Simulation summary

Formula	Symmetry	System	Theory	Remark	Result
Pb2CdSeTe2	I4/mmm	-	OFR2	doubtful: it includes the strain energy of another functional's geometry	ΔE_f -0.4 eV atom⁻¹
ordered In0.625Ga0.375Se	P3m1	uniaxially strained by +2% along [11-20], zero transverse strain	PBEsol+D3(BJ)	-	theoretical direct band gap 0.254 eV